* O vacancy near the interface of Al2O3/SiO2 on the (001) surface of Si, interface no. 4, lower (001) face of Si/amorphous SiO2, 1.4 Å from the interface into the SiO2, site coordinated by 2 Si: HISS (remark: one site in one model; includes a wider rearrangement of the stack; the same calculation in HSE06 missed its lab check) effective correlation energy U (negative for negative-U behavior), charge state +1 -0.56 eV
* AlN(10-10), with one OH on each top Al and one H on each top N, after adsorbing 6.5 HCl per nm², removal of one surface atom as NH3(g), 0.93 nm² cell: rev-vdW-DF2//r2SCAN+rVV10 (remark: not checked against measurements; a rebuilt layer, which a real surface needn't reach; an upper bound; the starting surface has a lower form) ΔE_rem (minimum over sites found, any ligands supplied by the surface) 0.65 eV
* Al2O3 layer on the (0001) surface of Al0.25Ga0.75N, O atom (bonded to 3 Al at 1.84 to 1.86 Å; 2.7 Å from the defect's centre; 5.0 Å into the amorphous Al2O3 from the interface at the Ga face (0001) of Al0.25Ga0.75N) at an O vacancy (charge +2; 3.6 Å into the amorphous Al2O3 from the interface at the Ga face (0001) of Al0.25Ga0.75N) in a stack: HSE (remark: one small model of the interface; the glass has partly ordered; includes a wider rearrangement of the stack) IAO partial charge on O in the ground state -0.88 e
* distorted cubic TaN(100) without adsorbates, reacted SiI4 (split into I2Si (on Ta) and 2 × I (on Ta)), at a coverage of 0.65/nm²: r2SCAN on r2SCAN+rVV10 geometries (remark: the thin slab distorts; the surface is metastable, as it has a lower form; other products may be lower) Φ (with adsorbate) 4.49 eV